Calculated properties

V2N (P-31m), Mo impurity, chemical-potential range limited by precipitation of the pure elements or by vacancies forming spontaneously, without other compounds as competing phases | optB86b-vdW on r2SCAN geometries (remark: the same calculation in r2SCAN missed its lab check; this route is in doubt) | equilibrium activation energy Q for diffusion via V vacancies in the V-rich limit, measured from its lowest-energy site 5.27 eV | equilibrium activation energy for diffusion by the V vacancy mechanism, relative to its most stable site (N-rich limit) 3.62 eV